Computed values

Sb4S3Se3 (Pmc21), sheet, 2 layers / r²SCAN+D4 (remark: doubtful) / electron affinity: 4.2 eV